DFT results

Q: What does DFT (r2SCAN) give for an O atom (neighbours Ga at 1.82 Å (which has 4 O), Zn at 1.94 Å (3 O), Zn at 1.96 Å (4 O); 2.62 Å from the defect) at interstitial H (charge -1; as H on metal; nearest metals Zn at 1.7 Å, Zn at 1.8 Å, Zn at 2.9 Å, In at 3.0 Å and Ga at 3.6 Å) in amorphous InGaZnO4 of low density (5.24 g/cm³) (remark: not checked against measurements; a learned potential made the glass; usually not the lowest form at this charge; includes a lasting rearrangement of the glass; without the cell's charged background, about 0.2 eV higher per unit of positive charge; with the core hole its sign may differ)?
A: The initial-state O 1s binding-energy shift (relative to its element's mean in the defect-free film) is -0.76 eV and the initial-state O 1s binding-energy shift (relative to the same atom without the defect) is -0.74 eV.